Computed values

Compound & Case & Theory & Remark & Result \\
\hline
non-crystalline SiO$_2$ & reaction Si-O + CH3OH → Si-OCH3 + H-O of one molecule with one Si-O bond, single reaction site picked for a low TS: breaking bond 1.63 Å, first shell of attacked Si 4 O, first shell of leaving O 2 Si, angle at leaving atom 125° & r²SCAN+rVV10 & not checked against measurements; a learned potential made the glass & reactant complex energy with respect to the isolated molecule and the empty glass -0.24 eV \\
amorphous InGaZnO$_4$ (a-InGaZnO$_4$) & Zn atom (bonded to 5 O; to 4 O without the defect; 3.18 Å from the defect) at interstitial H (charge +1; as a hydroxyl; nearest metals Zn at 2.2 Å, In at 2.6 Å, Ga at 2.7 Å, In at 2.8 Å and Ga at 2.9 Å) & r2SCAN & not checked against measurements; a learned potential made the glass; without the cell's charged background, about 0.2 eV higher per unit of positive charge; with the core hole its sign may differ & initial-state Zn 1s core-level shift (CLS) from the mean Zn binding energy in the defect-free film 0.20 eV; initial-state Zn 1s core-level binding energy shift relative to the same atom in the defect-free structure -0.07 eV \\